DFT results

The (110) face of ordered Ta0.5Nb0.5Ru (#123) (t_film = 6.5 Å) was studied in PBEsol, where its E_vac − E_F equals 4.88 eV.
BGaP2 (#115) was studied in SevenNet-0+D3(BJ) (machine-learned potential), where its volume per atom equals 15.1 Å^3/atom.
When O2Ti (phase not stated) is measured, the formation enthalpy is -944.7 kJ/mol, or -3.264 eV/atom (298 K). O2Ti (#180) was studied in r²SCAN, where its formation enthalpy equals -3.19 eV/atom.
Neutral Pt on the Ga site (Pt(Ga)) in Ga2PtZr6 (#189) (27-atom supercell) was studied in PBE, where its average nearest-neighbor outward relaxation at the defect site equals -0.048 Å and its greatest distance moved by any host atom equals 0.139 Å.
Within PET-OMat-S (machine-learned potential), N-site Ge (Ge(N)) in CuAu-ordered Al0.5Ga0.5N (1/16 substitution) is found to have a substitutional energy of 6.32 eV.
Within PBEsol, the (11-20) face of ordered In0.2Ga0.8P (#160) (t_film = 7.8 Å) is found to have an IP of 5.33 eV.
The (010) face of Ge2N4Si (#11) (t_film = 7.6 Å) was studied in optB86b-vdW, where its IP equals 6.08 eV.
Within r²SCAN, the (11-20) face of β-NaS (t_film = 6.7 Å) is found to have an average nearest-neighbour interatomic distance of 2.437 Å, an extent of the slab's atomic coordinates along the surface normal of 4.438 Å and a minimum nearest-neighbour distance of 2.144 Å.
Within PBE, the (100) face of Mg3NP (#62) (t_film = 8.9 Å) is found to have a CBM depth below vacuum of 2.40 eV.
HfS6Sr2Zr (#87) was studied in LDA, where its effective mass of electrons equals 0.33 mₑ.
Within SevenNet-0 (machine-learned potential), OSSc2Se (#186) is found to have a compression modulus of 90 GPa.
N-site C (C(N)) (next to 6 Hf) in ordered Hf0.4Ti0.6N (#166) (doped with 20% carbon) was studied in PBE (remark: doubtful), where its lattice parameter c equals 37.80 Å.
A neutral O vacancy (V(O)) (next to 1 Sn and 1 Ti) in Ba2O6SnTi (#38) (30-atom host supercell, chemical potentials taken from the elemental phases) was studied in PBE, where its formation enthalpy equals 3.85 eV.
Within GLLB-SC, GeN4SiSn2 (#28) is found to have a computed energy gap of 1.58 eV.
Within r2SCAN+rVV10, a sheet of ordered W0.5Mo0.5O3 (#26) (2L) is found to have a computed lowest direct bandgap of 1.996 eV.
The (010) face of Al2B3P5 (#8) (t_film = 6.8 Å) was studied in LDA, where its computed lowest direct bandgap equals 0.790 eV.